DFT results

revTPSS run on AgBO2 (I-42d), (110) surface, 4.9 Å film finished: ionization energy = 5.26 eV
DFT (r2SCAN) run on CaTi2WO8 (calcium titanium tungsten oxide) (C2/m), (100) surface plane, d_slab = 10.5 Å finished: ionization energy = 7.00 eV
DFT-PBEsol run on CaLa2HfO6 (calcium lanthanum hafnium oxide) (P21/c), (010) surface plane, d_slab = 9.0 Å finished: ionization energy = 5.35 eV
HSE06+D3 run on ordered Hf0.75Zr0.25S2 (R-3m), 2D form, 2L finished: ionization energy = 7.01 eV
DFT (LDA) run on ScCuOS (P4/nmm), (100) surface plane, d_slab = 14.4 Å (remark: doubtful: the cells may differ in a second way, such as a distortion that only some of them made, so their differences needn't come from the stated change) finished: ionization energy = 4.51 eV
hybrid DFT (HSE06) run on Mo3S5Te, selenium dopant on a sulfur site (Se_S) (site 3 of 5) in a sheet, 1 out of 15 (remark: doubtful) finished: ionization energy = 5.65 eV
DFT (r2SCAN) run on Pb3CdSeTe3 (Cm), (010) surface plane, d_slab = 6.6 Å finished: ionization energy = 4.86 eV
DFT (r2SCAN) run on Ba2PoMnO6 (Fm-3m), (110) surface plane, d_slab = 5.8 Å (remark: not the ground state) finished: ionization energy = 4.74 eV